Experiment gives undoped CrSi2 (P6222) a band gap of 0.3 eV (approximate). Calculations on vanadium substituting for chromium in C40 chromium disilicide (substituted fraction x = 1/9) with r2SCAN+rVV10 yield a calculated maximum bandgap in the neighbourhood of the Fermi energy of 0.212 eV and a calculated energy gap between occupied and unoccupied states of 0.000 eV.
Calculations on the (11-20) face of La-Ir-Zn compound LaIrZn (P-6m2, no. 187) (6.5 Å thick) with GAM yield a calculated bandgap energy of 0.00 eV.